Calculated properties

Calculations on the β-trisilicon tetranitride (0001) surface (7.3 Å thick) with PBE0@PBE yield a theoretical band gap of 4.04 eV. Measurements on bulk Si3N4 (amorphous) find a band gap of 5.0 eV (approximate value).

Calculations on Li3Sb (space group Immm) with vdW-DF2 yield a theoretical band gap of 0.83 eV. In experiments on Li3Sb (hexagonal, P63/mmc), the band gap is 1.0 eV (n-type).

Calculations on a 2D slab of Sn$_2$TeS$_2$Se (space group Cm, no. 8) (2-layer slab) with r2SCAN+rVV10 (remark: doubtful: so small a gap may close between the k-points) yield a theoretical band gap of 0.08 eV.

With hybrid DFT (HSE06), we obtain for ordered CdTe$_{0.5}$Se$_{0.5}$ (space group Pmc2$_1$, no. 26) a theoretical band gap of 1.46 eV.